compound; symmetry; case; theory; remark; result
Nb_W defect in a free-standing 2H-WSe2 monolayer; -; -; rev-vdW-DF2; "depends on the cell's size; a carrier spreads over the cell; not checked against measurements"; formation energy of the neutral defect, referenced to bcc Nb and bcc W -0.81 eV
InGaZnO4; P2/m; vacancy of O next to a vacancy of O, with its cations ordered, on the O site with 2 Ga + 2 Zn neighbours at a mean 1.99 Å and the O site with 2 Ga + 2 Zn neighbours at a mean 1.99 Å, net spin 1 μB at charge +1 and 0 μB at charge 0, in a metastable form at charge +1; HISS; one charge is never the lowest (negative U); "offset ΔQ of the potential energy curve minima for charge states +1 and 0 6.65 amu^½ Å; maximum atomic displacement between charge states +1 and 0 0.29 Å"
anatase TiO2; I41/amd; Al on Ti's site, charge +1, spin 1, about Cs symmetry, nucleus: O with 3 Ti at 1.91 to 2.00 Å, 2.73 Å from the atom with the most spin, mean of 2 alike; r²SCAN on HSE06 geometries; "a lower, rearranged state exists; the sign means little, as η is near 1"; e²qQ/h for ¹⁷O -0.92 MHz
Ga2O3 with an amorphous structure; -; "O atom (bonded to 3 Ga; 3.35 Å from the defect) at an O vacancy (charge 0; the missing O was bonded to 3 Ga; nearest metals Ga at 1.7 Å, Ga at 1.9 Å, Ga at 3.1 Å, Ga at 3.2 Å and Ga at 3.7 Å)"; r2SCAN meta-GGA; "not checked against measurements; a learned potential made the glass; includes a lasting rearrangement of the glass; with the core hole its sign may differ"; "O 1s binding energy shift without final-state effects, relative to the O average in the defect-free film 0.15 eV; O 1s BE shift (initial state only, same atom, defective minus pristine) -0.10 eV"
adsorbate-free α-Al2O3(0001); -; ordered monolayer of the thiol C11H24OS (R-SH → RS* + H*, R = 11-hydroxyundecyl, H* on a surface anion); r²SCAN+rVV10 on rev-vdW-DF2 geometries; "not checked against measurements; a small difference, which magnifies errors"; "reaction energy per additional molecule as coverage goes from 2.56 to 3.41 nm⁻² (negative if favourable) -2.5 eV; reaction energy per additional molecule as coverage goes from 3.41 to 5.11 nm⁻² (negative if favourable) -2.3 eV"
5-layer stack of WS2 in AbA BcB CaC AbA BaB stacking; -; stacking notation starts at the bottom, capitals mark anions; DFT-LDA; not checked against measurements; "VBM relative to the vacuum level above -5.338 eV; CBM energy referenced to the top-surface vacuum level -4.428 eV"
homogeneous gas-phase protolytic reaction between HfCl4 and CH3OH producing Hf(CH3O)Cl3 and HCl; -; -; CCSD(T)//ωB97X-D3(BJ); "the same calculation in ωB97M-V missed its lab check on activation energies; its basis overbinds saddles with such heavy atoms, so the barrier is probably too low"; activation enthalpy at 298 K relative to the separated reactants on the singlet surface -4.9 kJ mol⁻¹
Si–Cr pair (neutral atoms, isolated); -; collision: head-on, energy: CM frame, electronic state: lowest found; scalar-relativistic CCSD(T); not checked against measurements; turning-point distance for a collision energy of 3000 eV 0.2915 Å
aqueous half-reaction [MoOF2(OH)2]⁻ + H2O + e⁻ ⇌ [MoF2(OH)4]²⁻; -; -; ωB97M-V/SMD//B3LYP-D4 with no outer waters and a literature proton hydration energy; "this method missed its lab check; the method's mean absolute error on like measurements is 0.49 V"; standard reduction potential vs. SHE -1.09 V
TiN(001)/a-Al2O3/TiN(001) (+5.2 O/nm²); -; "Al atom (bonded to 1 H at 1.68 Å and 3 O at 1.74 to 1.80 Å; bonded to the added H; 2.8 Å into the amorphous Al2O3 from the electrode's outer plane) at H on O's site (1.8 Å into the amorphous Al2O3 from the electrode's outer plane) in a stack"; r²SCAN ΔSCF; "atoms' shifts narrowly missed their lab check; one small model of the interface; the stack has a lower, rebuilt form; the frozen core made Al's shifts 12% off in test molecules"; defect-induced shift in the Al 2p binding energy of the same atom 0.08 eV
isolated neutral Pd–Pd atom pair; -; lowest-lying state found, unrestricted orbitals; scalar-relativistic r²SCAN; -; "S² expectation value at an internuclear distance of 0.35 Å 6.03; S² expectation value at an internuclear distance of 0.4 Å 6.02; S² expectation value at an internuclear distance of 0.45 Å 12.03; S² expectation value at an internuclear distance of 0.5 Å 6.03; S² expectation value at an internuclear distance of 0.6 Å 0.42; S² expectation value at an internuclear distance of 0.7 Å 0.00"
splitting of chemisorbed AlH(CH3)Br into adsorbed AlH(CH3) and a bromine adatom on Al-terminated Al3Ta(110); -; -; optB88-vdW//rev-vdW-DF2; this method puts whole depositions too far uphill; ΔE_rxn (species adsorbed separately) 0.40 eV